ordered W0.5Mo0.5S2 (space group P-6m2, No. 187) was studied in PET-OMat-S+D3(BJ) (machine-learned potential), where its atomic volume equals 17.6 Å³/atom.
β-germanium(IV) nitride (space group P6_3/m, No. 176) ((0001)-plane biaxial strain: -0.75%) was studied in PET-MAD-S 1.6 (machine-learned potential), where its atomic volume equals 12.2 Å³/atom.
W2MoO9 (space group Cmmm, No. 65) ((001)-plane biaxial strain: +0.8%) was studied in DFT (PBEsol), where its atomic volume equals 15.2 Å³/atom.
Within GW (G₀W₀@PBE), gallium(III) nitride (GaN) (space group P6_3/mmc, No. 194) is found to have a calculated bandgap of 2.30 eV. Experiment gives GaN (wurtzite, P63mc) a band gap of 3.42 eV.
ordered Sn0.25Ge0.75O2 (space group Cmmm, No. 65) was studied in rigid-ion Morse (force field), where its atomic volume equals 10.0 Å³/atom.
Within DFT (PBEsol), a 2D form of stannous oxide (SnO) is found to have a calculated smallest direct gap of 3.208 eV.
Within MEAM (force field), MnNi2Co (space group P3m1, No. 156) is found to have a stiffness matrix element C44 of 62.96 GPa, a VRH Poisson's ratio of 0.319, a polycrystalline longitudinal sound velocity of 5.757 km s⁻¹, a speed of sound (shear waves, polycrystal) of 2.967 km s⁻¹ and a Debye temperature derived from elastic moduli of 441.0 K.
A 2D form of VHfS2Se2 (under an in-plane biaxial strain of +1%) was studied in DFT (PBE), where its spin polarisation in the vicinity of the Fermi level equals 86.29 %.